Within ωB97M-V/SMD//B3LYP-D4, the first intermediate in the aqueous cleavage of the Ge-O bond of Ge(OH)3-OSiH3 (a cluster model of SiGe's oxide) by acid hydrolysis with H3O⁺ (1 further explicit water, etchant at 1 mol/L, associative path; at this point: adduct) is found to have a bond order (Wiberg) of the Ge–O linkage to the departing fragment of 0.59, an IAO charge on the central Ge atom of 1.75 e and an IAO charge on the leaving O of -0.95 e. the first transition state in the aqueous cleavage of the Ge-O bond of Ge(GeH3)(OH)2-OGeH3 (a cluster model of germanium's native oxide) by H2O2 (keeping its O-O bond) (3 further explicit waters, etchant at 1 mol/L, associative path; at this point: Ge-O forms and 2 H transfers) was studied in ωB97M-V/SMD//B3LYP-D4, where its bond order (Wiberg) of the Ge–O linkage to the departing fragment equals 0.65, its IAO charge on the central Ge atom equals 1.30 e, its IAO charge on the leaving O equals -0.90 e and its forming-bond Ge–O Wiberg index equals 0.36. the first intermediate in the aqueous cleavage of the Ge-O bond of GeF3-OSi(OH)3 (a cluster model of a silicate of Ge) by H2O2 (keeping its O-O bond) (3 further explicit waters, etchant at 1 mol/L, associative path; at this point: adduct) was studied in ωB97M-V/SMD//B3LYP-D4, where its bond order (Wiberg) of the Ge–O linkage to the departing fragment equals 0.73, its IAO charge on the central Ge atom equals 1.91 e and its IAO charge on the leaving O equals -0.98 e.